DFT (LDA) gives an antimony substitutional on tellurium (Sb(Te)) (next to 4 Zn) in trigonal HgZn2S2Te (space group P3m1) (1 in every 8 substituted) (remark: doubtful: it includes the strain energy of another functional's geometry) a substitution energy of 1.14 eV.

DFT (r2SCAN) predicts that a neutral Be vacancy (site 2 of 2) in Be2Ru (space group P63/mmc) (36-atom cell, Be-rich) has a formation enthalpy of 1.96 eV.

HSE03 gives a gold substitutional on platinum (Au(Pt)) (next to 6 Al and 3 Zr) in hexagonal ZrPtAl (space group P-62c) (1 in every 12 substituted) a near-Fermi-level density of states (DOS, window half-width ≈ 0.4 eV) of 0.330 states/eV per atom.

r2SCAN+D3(BJ)-ATM gives the neutral phosphorus vacancy (V(P)) in orthorhombic SrCaZnPAs (space group Cmc21) (pure-element reservoirs, 30-atom supercell) (remark: doubtful: it includes the strain energy of another functional's geometry) a formation enthalpy of 3.82 eV.

mBEEF gives Co substituting for Al in NiAs-type AlP (space group P63/mmc) (1 in 18) a near-Fermi-level density of states (DOS, window half-width ≈ 0.4 eV) of 0.137 states/eV per atom.

hybrid DFT (HSE06) gives tetragonal Ag8Ga (space group I4/mmm) a near-Fermi-level density of states (DOS, window half-width ≈ 0.4 eV) of 0.223 states/eV per atom.

PBEsol+SOC predicts that tetragonal GdPtSi (space group I41md) has a net spin moment of 2.35 μB/atom.

DFT (PBEsol) predicts that the neutral oxygen vacancy (V(O)) (next to 2 Nb) in trigonal NaBa3Nb2O9 (space group P-3m1) (30-atom host supercell) has a mean outward NN displacement Δr around the defect of 0.121 Å and a maximum host-atom displacement of 0.462 Å.

DFT (LDA) gives monoclinic ordered Hf0.5Ti0.5NiSi0.75Ge0.25 (space group Cm) (remark: doubtful: it includes the strain energy of another functional's geometry) a formation energy referenced to the R3m phases of HfTiNi2Si2 and HfTiNi2Ge2 of 2.984 meV atom⁻¹.

DFT (r2SCAN) predicts that an orthorhombic Mg3Au2In(110) slab (space group Pmc21) (d_slab = 4.0 Å) has a surface formation energy of 0.85 J/m2.

DFT (r2SCAN) predicts that a nitrogen substitutional on oxygen (N(O)) (4-fold site) in trigonal BaTiAs2O8 (space group P-3) (1 in every 24 substituted) has a net spin magnetization integrated over the cell of 1 μ_B and a largest on-site spin moment of 0.647 μ_B.

DFT (r2SCAN) gives a neutral Cl vacancy in Sr2CuO2Cl2 (space group I4/mmm) (35-atom cell, from the pure elements) a formation enthalpy of 3.21 eV.

DFT (r2SCAN) predicts that a gallium substitutional on gold (Ga(Au)) in monoclinic Zr2AuAl2 (space group C2/m) (1 in every 6 substituted) has a substitution energy of 0.16 eV.

HISS predicts that cubic RhPtSi (space group F-43m) has a near-Fermi-level density of states (DOS, window half-width ≈ 0.4 eV) of 0.245 states/eV per atom.

DFT (PBEsol) gives trigonal Pd25Ge9 (space group P-3) a formation energy per atom of -0.49 eV atom⁻¹.

HSE06+D3(BJ) predicts that a sheet of GeSeTe (space group P3m1) (1 layer) (remark: doubtful: it includes the strain energy of another functional's geometry) has a formation energy per atom of 0.13 eV atom⁻¹.